Relaxed structures from a DFT study of these cases:
- dimethylbis(methylcyclopentadienyl)hafnium adsorbed on a full inhibitor layer of butanethiol (bound by BuSH → C4H9S* + ½ H2; 5.7 per nm²) on bare Ru(0001)
- the reaction [C4H9S]* + Hf(MeCp)2Me2 → Me* + [C4H9S]Hf(MeCp)2Me (Hf(MeCp)2Me2 = dimethylbis(methylcyclopentadienyl)hafnium) at a full inhibitor layer of butanethiol (bound by BuSH → C4H9S* + ½ H2; 5.7 per nm²) on bare Ru(0001)
- the reaction Hf(MeCp)2Me2 → C14H19Hf* + H* (by C-H scission; Hf(MeCp)2Me2 = dimethylbis(methylcyclopentadienyl)hafnium) at a full inhibitor layer of butanethiol (bound by BuSH → C4H9S* + ½ H2; 5.7 per nm²) on bare Ru(0001)
- the reaction Hf(MeCp)2Me2 → Hf(MeCp)Me2* + MeCp* (Hf(MeCp)2Me2 = dimethylbis(methylcyclopentadienyl)hafnium) at a full inhibitor layer of butanethiol (bound by BuSH → C4H9S* + ½ H2; 5.7 per nm²) on bare Ru(0001)
- dimethylbis(methylcyclopentadienyl)hafnium adsorbed on a full inhibitor layer of butanethiol (bound by BuSH → C4H9S* + ½ H2; 5.7 per nm²), less one molecule per cell, on bare Ru(0001)
- the reaction Hf(MeCp)2Me2 → C14H19Hf* + H* (by C-H scission; Hf(MeCp)2Me2 = dimethylbis(methylcyclopentadienyl)hafnium) at a full inhibitor layer of butanethiol (bound by BuSH → C4H9S* + ½ H2; 5.7 per nm²), less one molecule per cell, on bare Ru(0001)
- the reaction [C4H9S]* + Hf(MeCp)2Me2 → Me* + [C4H9S]Hf(MeCp)2Me (Hf(MeCp)2Me2 = dimethylbis(methylcyclopentadienyl)hafnium) at a full inhibitor layer of butanethiol (bound by BuSH → C4H9S* + ½ H2; 5.7 per nm²), less one molecule per cell, on bare Ru(0001)
- the reaction Hf(MeCp)2Me2 → Hf(MeCp)Me2* + MeCp* (Hf(MeCp)2Me2 = dimethylbis(methylcyclopentadienyl)hafnium) at a full inhibitor layer of butanethiol (bound by BuSH → C4H9S* + ½ H2; 5.7 per nm²), less one molecule per cell, on bare Ru(0001)

They can include metastable forms and reference structures, such as a clean host or a free molecule. Learned potentials proposed many of the starting structures, and made any amorphous part.

A slab (C32H72Ru100S8), relaxed in r2SCAN+rVV10 with the first 50 atoms held:
212
Lattice="13.485 0 0 -6.7425 11.6784 0 0 0 27.5" pbc="T T F"
Ru 0 1.557 6
Ru 2.697 1.557 6
Ru 5.394 1.557 6
Ru 8.091 1.557 6
Ru 10.788 1.557 6
Ru -1.349 3.893 6
Ru 1.348 3.893 6
Ru 4.045 3.893 6
Ru 6.742 3.893 6
Ru 9.439 3.893 6
Ru -2.697 6.229 6
Ru 0 6.229 6
Ru 2.697 6.229 6
Ru 5.394 6.229 6
Ru 8.091 6.229 6
Ru -4.046 8.564 6
Ru -1.349 8.564 6
Ru 1.348 8.564 6
Ru 4.045 8.564 6
Ru 6.742 8.564 6
Ru -5.394 10.9 6
Ru -2.697 10.9 6
Ru 0 10.9 6
Ru 2.697 10.9 6
Ru 5.394 10.9 6
Ru 1.348 0.779 8.126
Ru 4.045 0.779 8.126
Ru 6.742 0.779 8.126
Ru 9.439 0.779 8.126
Ru 12.136 0.779 8.126
Ru 0 3.114 8.126
Ru 2.697 3.114 8.126
Ru 5.394 3.114 8.126
Ru 8.091 3.114 8.126
Ru 10.788 3.114 8.126
Ru -1.349 5.45 8.126
Ru 1.348 5.45 8.126
Ru 4.045 5.45 8.126
Ru 6.742 5.45 8.126
Ru 9.439 5.45 8.126
Ru -2.697 7.786 8.126
Ru 0 7.786 8.126
Ru 2.697 7.786 8.126
Ru 5.394 7.786 8.126
Ru 8.091 7.786 8.126
Ru -4.046 10.121 8.126
Ru -1.349 10.121 8.126
Ru 1.348 10.121 8.126
Ru 4.045 10.121 8.126
Ru 6.742 10.121 8.126
Ru 8.101 1.546 10.243
Ru 5.389 1.554 10.239
Ru 10.792 1.557 10.229
Ru -1.353 3.889 10.247
Ru 6.73 3.899 10.244
Ru 9.455 3.894 10.247
Ru -2.699 6.24 10.235
Ru -0.001 6.224 10.235
Ru 5.396 6.235 10.228
Ru 8.086 6.229 10.237
Ru -4.047 8.572 10.233
Ru 4.053 8.564 10.236
Ru 6.744 8.562 10.244
Ru -2.703 10.907 10.249
Ru 0.007 10.9 10.243
Ru 0.011 1.549 10.263
Ru 2.683 1.563 10.267
Ru 1.36 3.89 10.265
Ru 4.04 3.893 10.257
Ru 2.698 6.229 10.27
Ru -1.355 8.555 10.26
Ru 1.356 8.556 10.259
Ru -5.388 10.912 10.257
Ru 2.705 10.904 10.251
Ru 5.397 10.9 10.261
Ru 1.345 0.772 12.315
Ru 4.006 0.757 12.329
Ru 6.783 0.764 12.299
Ru 9.428 0.757 12.317
Ru 0.002 3.122 12.333
Ru 5.401 3.088 12.314
Ru 8.074 3.126 12.288
Ru 10.797 3.115 12.312
Ru -1.331 5.439 12.289
Ru 4.057 5.423 12.323
Ru 6.784 5.443 12.303
Ru 1.318 5.489 12.322
Ru 9.435 5.452 12.303
Ru -2.69 7.759 12.325
Ru 0.001 7.819 12.322
Ru 2.702 7.76 12.336
Ru 5.416 7.771 12.317
Ru 8.07 7.796 12.317
Ru -4.056 10.148 12.338
Ru -1.351 10.103 12.303
Ru 1.351 10.12 12.318
Ru 4.063 10.115 12.326
Ru 6.757 10.157 12.287
Ru 12.187 0.749 12.35
Ru 2.694 3.14 12.372
S 5.429 1.459 13.989
S 10.772 1.539 13.996
S 4.111 8.559 14.042
S -0.126 4.661 14.141
S 8.166 4.668 14.103
S -4.142 8.606 14.051
S 0.006 9.347 14.09
S 3.655 4.262 14.306
H -1.816 5.974 15.258
H 6.952 6.344 15.307
H -2.111 4.243 15.419
H 2.649 6.188 15.401
C -1.348 5.02 15.514
C 7.312 5.354 15.596
H 5.833 8.889 15.624
H -5.488 9.832 15.56
C 2.787 5.141 15.687
H 0.907 7.863 15.719
C 4.842 8.441 15.731
C -4.796 9.002 15.733
C 10.689 1.446 15.832
C 5.44 1.452 15.82
H 1.804 4.679 15.781
H 6.445 4.706 15.754
H -0.864 7.974 15.823
C 0.06 8.555 15.758
H 4.962 7.37 15.917
H 7.444 0.736 16.049
H -0.75 2.078 16.01
H 7.324 2.478 15.957
H 4.97 0.51 16.116
H 10.051 0.589 16.059
H 4.788 2.282 16.108
H 10.168 2.357 16.144
H 8.125 8.128 16.068
H 12.499 0.355 16.188
H -3.088 10.17 16.282
C 6.842 1.589 16.38
C 12.067 1.328 16.453
H 9.092 6.056 16.561
H 3.847 10.157 16.558
C -3.713 9.381 16.718
C 8.243 5.4 16.789
C 4.039 9.111 16.825
H 1.103 10.132 16.778
C -0.696 5.047 16.879
H 4.582 5.43 16.852
H 0.1 5.799 16.893
H -3.056 8.521 16.9
H 3.061 8.626 16.918
C 0.184 9.547 16.897
H -0.649 10.259 16.86
H 8.666 4.404 16.962
C 3.587 4.986 16.971
H -0.215 4.083 17.085
H 3.754 3.919 17.167
H -2.132 6.357 17.793
H 7.055 6.851 17.842
H -4.959 10.729 17.81
C 6.813 1.667 17.905
H -2.542 4.664 17.92
C 12.014 1.498 17.969
C -1.703 5.365 17.979
C 7.526 5.881 18.047
H 2.718 6.672 17.988
C -4.326 9.863 18.029
H 5.722 9.617 18.062
H 8.759 0.778 18.235
H 0.623 2.023 18.198
H 8.782 2.537 18.204
H 11.601 2.486 18.202
H 6.261 2.564 18.211
C 2.896 5.607 18.182
C 0.192 8.833 18.247
C 4.795 9.037 18.151
H 6.244 0.814 18.294
H 1.908 5.152 18.306
H 6.707 5.189 18.276
H 5.101 7.999 18.325
H 1.011 8.104 18.259
H -0.729 8.247 18.346
H 11.311 0.772 18.392
H -4.991 9.087 18.426
H 0.269 0.322 18.488
C 8.201 1.671 18.529
C -0.111 1.336 18.63
H -2.625 11.021 18.688
H 9.254 6.72 19.055
C -3.286 10.239 19.071
H 3.625 10.545 19.185
C 8.45 6.006 19.251
H -2.666 9.379 19.334
C 3.982 9.524 19.34
H 1.23 10.393 19.337
C -1.085 5.318 19.369
H 4.673 5.937 19.385
C 0.332 9.781 19.43
H 8.914 5.045 19.49
C 3.7 5.445 19.464
H -0.261 6.031 19.456
H 3.106 8.89 19.496
H -0.522 10.456 19.497
H 8.152 1.69 19.62
H -0.682 4.323 19.582
H -0.159 1.525 19.704
H 3.883 4.388 19.677
H -3.747 10.611 19.988
H -1.817 5.555 20.143
H 7.909 6.345 20.137
H 3.179 5.873 20.323
H 4.571 9.513 20.259
H 0.398 9.234 20.373
